{"formula": "adsorbate-free rutile-type TiO2(110)", "case": "ordered monolayer of the thiol C12H10S (R-SH → RS* + H*, R = biphenyl-4-yl, H* on a surface anion), packing density 3.49 molecules/nm², 2 per supercell", "xc": "rev-vdW-DF2", "remark": "this kind of calculation missed its lab check; sensitive to the slab's thickness; such changes were mostly too negative", "surface-dipole contribution to the work function change on coating (vacuum-level step, no band bending) [eV]": -0.83}